When As_P in GaP (gallium phosphide) in P4_2/mnm (on 1 of 16 sublattice sites) is calculated with HSE06 hybrid DFT (remark: doubtful: it includes the strain energy of another functional's geometry), the substitutional energy is 0.13 eV.
When Pd substituting for Lu in LuVO4 in C2/c (1 in 4) is calculated with HSE06 hybrid DFT, the a is 4.953 Å, the c-axis length is 11.10 Å, the average distance from the dopant site to its 8 nearest neighbors is 2.360 Å and the volume change per atom is -0.404 %.
When v_Cs× in CsIrS2 in P6_3/mmc (32-atom cell, chemical potentials of the pure elements) is calculated with PET-OMat-S (machine-learned potential), the E_form is 0.63 eV.
We ran r2SCAN meta-GGA on MgAg2SiTe3S in Cm and found that its average distance between Te and its 4 nearest neighbours is 2.734 Å and its average distance between S and its 4 nearest neighbours is 2.439 Å.
When Mo_Zr× in Zr2Mo3Si4 in P2_1/c (supercell of 36 atoms) is calculated with r²SCAN+SOC, the average DOS within approximately ±0.4 eV of the Fermi level is 0.574 states/eV per atom.
When the (110) surface of ZnHfN2 in I-42d (6.6 Å film) is calculated with HSE06 hybrid DFT, the theoretical min. direct gap is 2.203 eV.
When the (110) surface of NiTeO4 in Imma (8.5 Å film) is calculated with GGA-PBEsol (remark: not the ground state; doubtful: the cell isn't fully relaxed), the maximum spin magnetic moment on a single atom is 0.716 μ_B.
We ran MACE-MPA-0 (machine-learned potential) on TiCo5Al4 in P4/mmm and found that its min. optical phonon freq. at Γ (imag. as negative) is 97.37 cm^-1.